Calculated properties

Task: estimate the MS0 result for In4N3P [#9].
Answer: energy difference ΔE with respect to the Pm ordered configuration 2.869 meV atom⁻¹

Task: estimate the SOGGA11 result for In3GaTeSe2S [Cm] (Cm order with 50% unlike pairs) (remark: doubtful: it includes the strain energy of another functional's geometry).
Answer: energy difference ΔE with respect to the Pm ordered configuration 4.931 meV atom⁻¹

Task: estimate the HSE06+D3(BJ) result for Hg4SSe3 [#2] (remark: doubtful: it includes the strain energy of another functional's geometry).
Answer: energy difference ΔE with respect to the Pm ordered configuration -0.265 meV atom⁻¹

Q: What does r2SCAN meta-GGA give for MgZnO2 [Pmn21]?
A: The energy difference ΔE with respect to the Pm ordered configuration is 0.409 meV atom⁻¹.